We ran r2SCAN molecular dynamics on one impact of a neutral 25 eV F atom on pristine monoclinic HfO2(-111) (incident along the normal, aimed at a point 0.1 Å from the highest Hf atom, on a line that passes 1.69 Å from O at the top and 0.10 Å from Hf 0.9 Å below the top, slab at 0 K) (remark: not checked against measurements; the pseudopotentials make the closest collision's repulsion too high; one trajectory, not a mean) and found that its angle between the outgoing direction of the reflected F and the surface normal is 9 ° and its θ_scat of reflected F (measured from the incident direction) is 171 °.